Calculated properties

crystal, system, theory, mean Bader net atomic charge on aluminum [e], mean Bader net atomic charge on boron [e], mean Bader net atomic charge on nitrogen [e]
wurtzite AlN with B on 8.33% of the cation sites, "(0001) film at 0% biaxial strain, one quasi-random Al44B4N48 cell", r²SCAN+rVV10, 2.50, 2.19, -2.47